DFT results

OH-terminated α-cristobalite SiO2(101) with 4.9 single Si-OH groups per nm², band of the bend of OH bonded to Si (mixed with the Si-O stretch of OH bonded to Si; motion of the slab's own bonds; 2 modes per cell) at the reacting site before the step Mo(CO)6 → Mo(CO)5* + CO, cell area 1.6 nm² by r2SCAN+rVV10 (remark: not checked against measurements) → infrared intensity (per cell, field normal to the surface) 5.5 km/mol